crystal; case; functional; remark; energy relative to bulk rutile (P42/mnm) and isolated HF at 0 K [meV per cation]; ΔE_bulk of the parent crystal vs. rutile (P42/mnm) [meV per cation]
a free-standing (110) film of 12 cation layers cut from anatase (I41/amd) TiO2; with 1 HF taken up on each face per 25 Å² cell; r2SCAN+rVV10; "not checked against measurements; these methods wrongly put other TiO2 phases below rutile"; 50.9; -4.3